Calculated properties

Mg2Au3Ag4 (C2/m) | MS-PBEl | heat of formation: -0.32 eV atom⁻¹
GaAl3N2As2 (Cm), -1.5% biaxial strain in the (010) plane | PBEsol | density of electronic states g(E) within roughly 0.2 eV on either side of the Fermi level: 0.022 states/eV per atom | energy relative to the unstrained structure: 3.315 meV per atom | half-trace of the in-plane stress tensor (compression negative): -2.310 GPa